Calculations on Li2PtI6 (space group R-3, no. 148) with r2SCAN shifted to the HSE06 gap with spin–orbit coupling yield a refractive index for 589 nm light polarised normal to the c axis of 3.17 and a refractive index nc at 589 nm of 3.28.
With r2SCAN shifted to the HSE06 gap, we obtain for Rb2H(BH4) (space group Imm2, no. 44) a real part of the refractive index for E ∥ a at 589 nm of 1.63, a real part of the refractive index for E ∥ b at 589 nm of 1.64 and a refractive index nc at 589 nm of 1.64.
Calculations on ZnAlF5 (space group Immm, no. 71) with r2SCAN shifted to the HSE06 gap yield a real part of the refractive index for E ∥ a at 589 nm of 1.43, a real part of the refractive index for E ∥ b at 589 nm of 1.41 and a refractive index nc at 589 nm of 1.42.
With r2SCAN shifted to the HSE06 gap, we obtain for Sr2GdOsO6 (space group P21/c, no. 14) a n (λ = 589 nm, E at 62° to a) of 2.25, a n at 589 nm along the indicatrix axis 35° from the crystallographic c axis of 2.25 and a refractive index at 589 nm in a direction 32° from the b axis of 2.33.
Calculations on Ac2HfN2Se2 (space group I4/mmm, no. 139) with r2SCAN shifted to the HSE06 gap yield a refractive index for 589 nm light polarised normal to the c axis of 3.06 and a refractive index nc at 589 nm of 2.88.
With r2SCAN+rVV10 shifted to the HSE06 gap, we obtain for RbPoS3 (space group P-1, no. 2) a n (λ = 589 nm, E at 19° to a) of 2.50, a n at 589 nm along the indicatrix axis 33° from the crystallographic c axis of 3.09 and a refractive index at 589 nm in a direction 25° from the b axis of 3.22.
With r2SCAN+rVV10 shifted to the HSE06 gap, we obtain for C13H22N2O2 (space group P-1, no. 2) a refractive index at 589 nm in a direction 41° from the b axis of 1.57, a n at 589 nm along the indicatrix axis 21° from the crystallographic c axis of 1.66 and a n (λ = 589 nm, E at 31° to a) of 1.68.
Calculations on Bi4TaO8Cl (space group P4/mmm) with r2SCAN shifted to the HSE06 gap yield a refractive index for 589 nm light polarised normal to the c axis of 2.56 and a refractive index nc at 589 nm of 2.45.
Calculations on NH4MnAs3S6 (space group R3) with r2SCAN shifted to the HSE06 gap yield a refractive index for 589 nm light polarised normal to the c axis of 2.72 and a refractive index nc at 589 nm of 2.48.
Calculations on Na2UNp2S6 (space group C2/m, no. 12) with r2SCAN+rVV10 shifted to the HSE06 gap yield a real part of the refractive index for E ∥ b at 589 nm of 2.19, a refractive index (589 nm, nearly ⊥ ab plane) of 2.27 and a n (λ = 589 nm, E at 3° to a) of 3.34.
With r2SCAN shifted to the HSE06 gap, we obtain for PbPtO2 (space group Imma, no. 74) a real part of the refractive index for E ∥ a at 589 nm of 2.97, a real part of the refractive index for E ∥ b at 589 nm of 3.29 and a refractive index nc at 589 nm of 3.50.
With r2SCAN shifted to the HSE06 gap, we obtain for AgAsO3 (space group R-3, no. 148) a refractive index for 589 nm light polarised normal to the c axis of 2.08 and a refractive index nc at 589 nm of 2.11.